DFT results

When LiZrIrGe in F-43m is calculated with vdW-DF-cx, the lowest zone-center optical phonon frequency (negative if imaginary) is 154.2 cm-1.
We ran DFT-HSE06 on BaAuSn in P6_3/mmc (-0.75% biaxial strain in the (11-20) plane) and found that its lowest zone-center optical phonon frequency (negative if imaginary) is 33.49 cm-1.
We ran DFT (LDA) on HgSn4S5 in R-3m and found that its lowest zone-center optical phonon frequency (negative if imaginary) is 40.10 cm-1.
We ran PET-OMat-S (machine-learned potential) on α-WP2 (-3% biaxial strain in the (100) plane) and found that its lowest zone-center optical phonon frequency (negative if imaginary) is 138.8 cm-1.
When MoSTe in Cm (-1.5% uniaxial strain along [010]) is calculated with rVV10, the lowest zone-center optical phonon frequency (negative if imaginary) is 75.75 cm-1.
When SrZrPd2 in P4/mmm (-1.5% biaxial strain in the (001) plane) is calculated with DFT-r2SCAN, the lowest zone-center optical phonon frequency (negative if imaginary) is 65.44 cm-1.
When Li5Ni in P-62m (on the lattice of Li5Pd) is calculated with DFT-PBEsol, the lowest zone-center optical phonon frequency (negative if imaginary) is 115.7 cm-1.
We ran r²SCAN+D3(BJ)-ATM on K3AgC4N4 in R3c and found that its lowest zone-center optical phonon frequency (negative if imaginary) is 43.30 cm-1, its mean electronic dielectric constant ε_∞ is 2.432, its long-wavelength refractive index n_∞ averaged over polarisation directions is 1.560 and its linear birefringence (e-ray index minus o-ray index) is -0.012.